Calculated properties

formula	symmetry	theory	bulk modulus B0 [GPa]
CoY2GeO6	P21/c	r²SCAN+U	190
Al2CuPd	P4/mmm	DFT-r2SCAN	155